DFT results

rhombohedral HgGaSbTe [#160]
functional: HSE
remark: without spin-orbit coupling
theoretical band gap: 0.2 eV

orthorhombic ZnAl2GeN4 [#31]
functional: r²SCAN
ρ: 4.73 g cm⁻³
E_hull (compound itself excluded from the hull): -3 meV/atom
E_coh: 4.94 eV/atom